DFT results

compound & symmetry & theory & remark & energy of mixing from Cu4N and Mn4N in the Pm-3m structure [meV/atom] \\
\hline
manganese copper nitride Mn$_{2}$Cu$_{2}$N & P4/mmm, #123 & optB86b-vdW & doubtful: it includes the strain energy of another functional's geometry & 72.29 \\